Relaxed structures from a DFT study of an extra B atom in amorphous Ti60Ni40

They can include metastable forms, forms that only their symmetry keeps from distorting, and reference structures, such as a clean host or a free molecule. Many lattices were held, and may come from another functional. Learned potentials proposed many of the starting structures, and made any amorphous part.

A cell of the glass with one added B atom (1 B, 40 Ni and 60 Ti atoms), relaxed in r2SCAN:
101
Lattice="11.3532 0.3264 0.0299 0.3239 11.2988 -0.0585 0.0262 -0.0617 11.1392" pbc="T T T"
Ni 6.992 11.245 0.009
Ni 0.643 1.608 0.253
Ti 5.562 4.146 0.31
Ti 2.521 3.759 0.434
Ti 4.597 1.687 0.735
Ni 3.86 5.97 0.7
Ni 8.559 6.772 0.773
Ti 1.895 7.955 0.818
Ti 11.504 10.835 0.815
Ni 4.46 8.364 1.077
Ti 7.333 2.08 1.299
Ti 9.953 2.713 1.415
Ti 7.325 9.175 1.442
Ni 9.118 10.83 1.435
Ni 0.373 5.866 1.502
Ti 4.886 10.568 1.544
Ti 10.234 8.321 1.85
Ni 7.361 4.676 1.94
Ti 2.28 1.346 2.044
Ni 0.763 3.376 2.203
Ti 9.71 5.263 2.424
Ti 5.403 6.365 2.507
Ti 4.413 3.626 2.722
Ti 2.418 5.623 2.662
Ti 2.429 9.89 2.667
Ni 0.043 0.821 2.791
Ni 0.969 7.653 3.09
B 8.448 3.323 3.237
Ti 7.981 7.201 3.252
Ti 8.918 1.056 3.357
Ni 6.479 2.54 3.391
Ni 3.457 7.742 3.44
Ti 6.842 11.324 3.498
Ti 5.768 8.934 3.561
Ni 8.634 9.432 3.811
Ni 0.346 5.121 3.936
Ti 11.056 10.217 3.891
Ti 4.112 1.137 3.965
Ti 10.583 3.149 4.293
Ti 2.154 3.235 4.429
Ti 6.778 4.845 4.495
Ni 4.103 5.217 4.634
Ti 1.517 0.585 4.705
Ti 10.416 7.338 4.759
Ni 1.696 9.067 4.899
Ni 9.193 5.106 5.012
Ti 3.874 10.051 5.189
Ni 4.955 3.015 5.336
Ti 2.04 6.653 5.35
Ni 10.419 0.908 5.41
Ti 5.037 7.285 5.429
Ti 7.827 2.455 5.528
Ni 8.33 11.419 5.503
Ni 6.805 9.544 5.688
Ti 7.759 7.301 5.956
Ni 5.635 0.545 6.163
Ti 9.473 9.555 6.229
Ti 0.161 4.699 6.385
Ni 5.77 5.016 6.695
Ni 0.343 8.084 6.662
Ti 3.4 1.163 6.829
Ni 9.902 3.199 6.809
Ti 0.818 2.002 6.92
Ti 3.145 4.13 6.879
Ti 1.171 10.427 6.977
Ni 2.731 8.494 7.141
Ni 3.91 6.448 7.318
Ti 8.168 4.805 7.376
Ti 5.169 9.454 7.467
Ti 9.585 0.803 7.588
Ti 5.845 2.622 7.636
Ti 9.952 7.287 7.824
Ni 7.82 8.715 8.067
Ti 7.449 11.106 8.125
Ti 1.549 6.416 8.17
Ti 6.11 6.951 8.284
Ni 8.211 2.605 8.496
Ni 3.075 10.452 8.52
Ni 10.122 9.899 8.552
Ni 10.316 4.966 8.742
Ti 1.372 3.932 8.913
Ni 6.456 4.511 9.198
Ti 4.767 0.385 9.363
Ti 10.683 2.588 9.409
Ni 4.164 2.842 9.425
Ti 3.976 5.197 9.441
Ni 8.278 6.425 9.401
Ni 0.494 11.232 9.398
Ti 2.181 1.47 9.464
Ti 0.82 8.759 9.472
Ti 3.686 7.963 9.633
Ni 6.546 2.109 10.084
Ti 5.985 9.298 10.104
Ti 8.826 8.921 10.337
Ti 8.899 0.745 10.447
Ni 1.796 5.934 10.546
Ti 10.697 6.641 10.485
Ti 8.502 4.228 10.621
Ti 2.812 10.436 10.946
Ni 11.261 4.344 11.102
Ti 6.35 6.766 11.054

A cell of the glass after its guest was taken out (40 Ni and 60 Ti atoms), relaxed in r2SCAN:
100
Lattice="11.3532 0.3264 0.0299 0.3239 11.2988 -0.0585 0.0262 -0.0617 11.1392" pbc="T T T"
Ni 6.948 11.289 0.111
Ni 1.024 1.633 0.176
Ti 5.554 4.124 0.266
Ti 2.559 3.698 0.438
Ti 11.49 10.796 0.711
Ti 4.567 1.658 0.755
Ni 3.823 5.985 0.75
Ni 8.677 6.635 0.797
Ti 1.864 7.955 0.811
Ti 10.233 2.392 1.119
Ni 4.428 8.387 1.054
Ti 7.452 2.204 1.248
Ti 7.352 9.172 1.456
Ni 9.126 10.919 1.466
Ti 4.895 10.549 1.645
Ni 11.168 6.162 1.661
Ti 10.225 8.393 1.724
Ni 7.04 4.918 1.895
Ti 2.31 1.431 2.213
Ni 0.73 3.364 2.22
Ti 9.208 4.451 2.589
Ti 2.176 5.597 2.558
Ti 5.282 6.458 2.568
Ti 4.398 3.679 2.71
Ti 2.389 9.872 2.668
Ni 0.106 0.678 2.763
Ni 0.907 7.652 3.049
Ti 8.076 7.063 3.117
Ti 8.986 1.277 3.305
Ni 6.567 2.715 3.326
Ni 3.396 7.746 3.42
Ti 6.964 11.395 3.384
Ti 5.846 8.929 3.625
Ni 8.627 9.33 3.807
Ti 10.996 10.227 3.841
Ni 0.196 5.086 3.929
Ti 4.241 1.183 4.018
Ti 10.804 3.123 4.373
Ti 2.215 3.301 4.524
Ti 6.715 4.907 4.518
Ni 4.062 5.254 4.627
Ti 1.568 0.594 4.742
Ti 10.456 7.376 4.798
Ni 1.625 9.054 4.896
Ni 9.196 5.204 5.103
Ti 3.85 10.039 5.146
Ni 4.985 3.078 5.323
Ti 2.026 6.619 5.316
Ni 10.465 0.89 5.365
Ni 8.406 11.442 5.407
Ti 7.767 2.464 5.544
Ti 4.961 7.327 5.52
Ni 6.856 9.634 5.691
Ti 7.755 7.378 5.878
Ni 5.708 0.622 6.126
Ti 9.524 9.582 6.241
Ti 0.173 4.722 6.408
Ni 5.754 5.058 6.713
Ni 0.375 8.062 6.711
Ti 3.427 1.153 6.799
Ni 9.891 3.206 6.776
Ti 0.851 2.04 6.917
Ti 3.16 4.143 6.947
Ti 1.233 10.445 7.002
Ni 2.763 8.487 7.112
Ti 8.162 4.826 7.349
Ni 3.902 6.444 7.411
Ti 9.618 0.81 7.542
Ti 5.19 9.475 7.457
Ti 5.831 2.668 7.651
Ti 9.93 7.268 7.785
Ni 7.826 8.726 8.043
Ti 7.448 11.139 8.037
Ti 1.543 6.426 8.214
Ti 6.145 6.986 8.318
Ni 8.209 2.599 8.465
Ni 10.122 9.923 8.587
Ni 3.136 10.381 8.579
Ni 10.326 4.913 8.739
Ti 1.364 3.939 8.995
Ni 6.469 4.539 9.205
Ti 2.228 1.438 9.291
Ti 4.81 0.405 9.371
Ti 10.671 2.529 9.384
Ni 4.161 2.871 9.437
Ni 8.306 6.37 9.417
Ni 0.509 11.236 9.421
Ti 3.97 5.243 9.513
Ti 0.815 8.749 9.476
Ti 3.679 7.991 9.646
Ni 6.553 2.118 10.084
Ti 5.975 9.338 10.136
Ti 8.806 0.63 10.349
Ti 8.767 8.839 10.306
Ti 10.705 6.614 10.444
Ti 8.562 4.199 10.655
Ni 1.737 5.879 10.669
Ti 2.845 10.509 10.996
Ni 11.294 4.293 11.119
Ti 6.413 6.788 11.105

A cell of the glass after its guest was taken out (40 Ni and 60 Ti atoms), relaxed in r2SCAN:
100
Lattice="11.3532 0.3264 0.0299 0.3239 11.2988 -0.0585 0.0262 -0.0617 11.1392" pbc="T T T"
Ni 0.967 1.66 0.17
Ti 5.486 4.137 0.226
Ni 6.939 11.319 0.168
Ti 2.505 3.728 0.475
Ti 4.468 1.657 0.669
Ni 3.822 5.997 0.731
Ti 11.494 10.813 0.656
Ni 8.711 6.682 0.807
Ti 1.883 7.97 0.803
Ni 4.455 8.373 1.044
Ti 10.133 2.424 1.113
Ti 7.367 9.161 1.415
Ti 7.225 2.317 1.469
Ni 9.16 10.976 1.54
Ni 11.24 6.196 1.647
Ti 4.889 10.536 1.608
Ti 10.243 8.415 1.745
Ni 7.091 4.96 1.802
Ti 2.237 1.438 2.197
Ni 0.661 3.371 2.21
Ti 9.311 4.586 2.553
Ti 2.23 5.588 2.575
Ti 5.293 6.391 2.555
Ni 11.364 0.994 2.749
Ti 4.51 3.591 2.694
Ti 2.389 9.885 2.667
Ni 0.931 7.65 3.045
Ti 8.048 7.062 3.124
Ti 7.001 11.206 3.342
Ti 8.965 1.382 3.365
Ni 3.412 7.735 3.41
Ti 5.802 8.887 3.578
Ni 6.465 2.268 3.731
Ni 8.654 9.289 3.788
Ti 10.98 10.257 3.85
Ni 0.239 5.098 3.927
Ti 4.174 1.076 3.994
Ti 10.843 3.151 4.4
Ti 2.261 3.299 4.523
Ti 6.791 4.772 4.468
Ni 4.099 5.237 4.58
Ti 1.539 0.604 4.709
Ti 10.464 7.369 4.782
Ni 1.612 9.061 4.884
Ni 9.221 5.185 5.104
Ti 3.832 9.999 5.178
Ni 4.89 3.08 5.344
Ti 2.052 6.629 5.314
Ni 10.441 0.921 5.386
Ni 8.415 11.425 5.383
Ti 5.015 7.283 5.481
Ni 6.843 9.624 5.657
Ti 7.88 2.433 5.768
Ti 7.762 7.354 5.866
Ni 5.736 0.684 6.003
Ti 9.518 9.579 6.228
Ti 0.217 4.741 6.427
Ni 5.79 5.052 6.66
Ni 0.375 8.046 6.698
Ti 3.452 1.151 6.78
Ti 0.874 2.037 6.914
Ni 9.953 3.227 6.861
Ti 3.122 4.182 6.97
Ti 1.231 10.431 6.975
Ni 2.756 8.479 7.102
Ti 8.184 4.842 7.387
Ni 3.946 6.469 7.397
Ti 5.217 9.442 7.44
Ti 9.664 0.781 7.599
Ti 5.789 2.699 7.652
Ti 9.92 7.276 7.77
Ni 7.833 8.744 8.034
Ti 7.455 11.158 7.993
Ti 1.556 6.428 8.208
Ti 6.168 6.978 8.309
Ni 8.171 2.561 8.457
Ni 3.165 10.388 8.518
Ni 10.143 9.894 8.57
Ni 10.34 4.98 8.764
Ti 1.347 3.934 9.006
Ni 6.461 4.539 9.186
Ti 2.225 1.426 9.302
Ni 0.177 -0.043 9.446
Ti 4.825 0.402 9.358
Ti 10.646 2.57 9.396
Ni 4.127 2.876 9.418
Ni 8.309 6.397 9.431
Ti 3.942 5.25 9.486
Ti 0.86 8.768 9.459
Ti 3.707 7.993 9.634
Ni 6.541 2.131 10.116
Ti 6.006 9.349 10.123
Ti 8.794 8.895 10.308
Ti 8.732 0.725 10.398
Ti 10.709 6.672 10.452
Ti 8.51 4.196 10.654
Ni 1.729 5.893 10.664
Ti 2.855 10.496 10.953
Ni 11.243 4.324 11.126
Ti 6.424 6.793 11.099

A cell of the glass after its guest was taken out (40 Ni and 60 Ti atoms), relaxed in r2SCAN:
100
Lattice="11.3532 0.3264 0.0299 0.3239 11.2988 -0.0585 0.0262 -0.0617 11.1392" pbc="T T T"
Ni 1.024 1.746 0.102
Ni 7.018 11.228 0.058
Ti 5.563 4.051 0.299
Ti 2.557 3.723 0.422
Ni 3.887 5.973 0.687
Ni 8.72 6.721 0.775
Ti 1.944 7.983 0.807
Ti 11.626 10.88 0.819
Ti 4.453 1.623 0.858
Ni 4.5 8.343 1.077
Ti 7.43 2.107 1.31
Ti 10.293 2.364 1.293
Ti 7.385 9.135 1.437
Ni 9.203 10.868 1.434
Ni 0.23 6.001 1.501
Ti 5.005 10.53 1.483
Ti 10.278 8.433 1.757
Ni 7.229 4.84 1.851
Ti 1.948 1.29 2.208
Ni 0.822 3.486 2.196
Ti 9.778 4.976 2.29
Ti 5.381 6.356 2.523
Ti 2.367 5.66 2.583
Ti 4.337 3.644 2.723
Ti 2.585 9.863 2.685
Ti 8.049 7.067 3.145
Ni 0.999 7.699 3.059
Ni 6.288 2.385 3.322
Ni 8.524 3.282 3.333
Ti 9.019 0.946 3.435
Ni 3.482 7.706 3.471
Ti 6.872 11.311 3.46
Ti 5.832 8.886 3.557
Ni 8.683 9.355 3.779
Ti 11.153 10.245 3.836
Ti 4.025 1.085 3.929
Ni 0.328 5.159 3.912
Ti 10.754 3.109 4.353
Ti 2.161 3.275 4.473
Ti 6.741 4.804 4.474
Ti 1.436 0.567 4.689
Ni 4.087 5.214 4.652
Ti 10.492 7.384 4.752
Ni 1.7 9.055 4.907
Ni 9.217 5.138 5.042
Ti 3.891 10.016 5.206
Ni 4.93 2.988 5.327
Ti 2.067 6.614 5.337
Ni 10.407 0.903 5.462
Ti 5.051 7.27 5.463
Ni 8.342 11.388 5.495
Ti 7.805 2.412 5.601
Ni 6.827 9.541 5.673
Ti 7.802 7.309 5.864
Ni 5.656 0.545 6.078
Ti 9.544 9.559 6.184
Ti 0.166 4.706 6.386
Ni 5.779 4.976 6.685
Ni 0.396 8.043 6.693
Ti 3.452 1.113 6.785
Ni 9.909 3.171 6.82
Ti 0.845 2.015 6.893
Ti 3.18 4.087 6.94
Ti 1.231 10.415 7.004
Ni 2.783 8.455 7.128
Ti 8.178 4.789 7.36
Ni 3.946 6.405 7.359
Ti 5.216 9.445 7.469
Ti 9.615 0.761 7.626
Ti 5.841 2.604 7.659
Ti 9.941 7.254 7.754
Ni 7.851 8.695 8.027
Ti 7.462 11.099 8.092
Ti 1.578 6.415 8.188
Ti 6.172 6.933 8.279
Ni 8.207 2.569 8.498
Ni 10.183 9.846 8.529
Ni 3.162 10.373 8.531
Ni 10.333 4.91 8.739
Ti 1.365 3.92 8.965
Ti 2.263 1.43 9.245
Ni 6.484 4.486 9.213
Ti 10.692 2.541 9.434
Ni 4.195 2.836 9.439
Ni 8.314 6.372 9.409
Ni 0.522 11.229 9.427
Ti 4.839 0.364 9.463
Ti 4.003 5.203 9.476
Ti 0.862 8.765 9.515
Ti 3.715 7.967 9.632
Ni 6.568 2.083 10.13
Ti 6.051 9.238 10.093
Ti 8.839 8.864 10.297
Ti 8.901 0.651 10.426
Ti 10.733 6.629 10.401
Ni 1.788 5.909 10.609
Ti 8.55 4.165 10.664
Ti 2.864 10.499 10.953
Ni 11.266 4.342 11.141
Ti 6.453 6.693 11.091
